Simulation summary

| Formula | Space group | Theory | Remark | Formation energy [eV/atom] |
|---|---|---|---|---|
| Cu3TaSe4 | P-43m | r2SCAN meta-GGA | doubtful: it includes the strain energy of another functional's geometry | -0.60 |